The (001) facet of Na$_2$O$_4$S-V (12.3 Å thick film) was studied in HSE06@PBE, where its ionisation energy equals 8.38 eV.